- CaHgBr2 in R-3m: HSE calculated direct gap Eg^dir 4.05 eV, calculated E_gap with SO coupling 3.67 eV, calculated minimum vertical band gap in the presence of SOC 3.96 eV
- Ba6SbAs2P in P21/c: r²SCAN+rVV10 density of states effective mass for electrons 0.28 m_0, effective DOS Nc (T = 300 K) 3.7e+18 per cm³, energy offset of the second conduction band from the first 0.52 eV, valence-band hole effective mass 2.7 m_0, mdh* 2.5 m_0, Nv at 300 K 1e+20 per cm³